DFT results

compound; space group; system; functional; result
Cs2UO4; I4/mmm, No. 139; -; r²SCAN; "minimum optical phonon frequency ω_min at the Γ point (imaginary modes negative) 67.20 1/cm; orientationally averaged electronic relative permittivity ε_r,∞ 3.802; static refractive index n(0) averaged over directions 1.950; signed birefringence (n_ε − n_ω) -0.205"
C38H22; P21/c; at 2 GPa; rVV10; minimum optical phonon frequency ω_min at the Γ point (imaginary modes negative) 38.56 1/cm
Lu3Ga2Al2N7; R3m, No. 160; -; PET-OMat-S (machine-learned potential); minimum optical phonon frequency ω_min at the Γ point (imaginary modes negative) -114.8 1/cm
CuPtNi2Al2; Amm2; -; PET-OMat-S (machine-learned potential); minimum optical phonon frequency ω_min at the Γ point (imaginary modes negative) 110.6 1/cm
C5H13Cl3N2Mn; P21, No. 4; -; rVV10; minimum optical phonon frequency ω_min at the Γ point (imaginary modes negative) 34.95 1/cm
In2ScPd3; P4/mmm, No. 123; -; PET-OMat-S (machine-learned potential); minimum optical phonon frequency ω_min at the Γ point (imaginary modes negative) 62.03 1/cm
V3IrN; Pm-3m, No. 221; -; BEEF-vdW; minimum optical phonon frequency ω_min at the Γ point (imaginary modes negative) 129.5 1/cm
KLiWO4; I-4, No. 82; -; PET-OMat-S (machine-learned potential); minimum optical phonon frequency ω_min at the Γ point (imaginary modes negative) 84.13 1/cm
Ba2SrCaS4; P2/m; -; PET-MAD-S 1.6+D3(BJ) (machine-learned potential); minimum optical phonon frequency ω_min at the Γ point (imaginary modes negative) 73.48 1/cm
Ga4BNP4; R3m, No. 160; -; MACE-MPA-0 (machine-learned potential); minimum optical phonon frequency ω_min at the Γ point (imaginary modes negative) 53.92 1/cm
Hf5Os4Co; P4/mmm; -; MACE-MPA-0 (machine-learned potential); minimum optical phonon frequency ω_min at the Γ point (imaginary modes negative) 43.72 1/cm
Ag4CuIn3; P3m1; -; PET-OMat-S (machine-learned potential); minimum optical phonon frequency ω_min at the Γ point (imaginary modes negative) 28.56 1/cm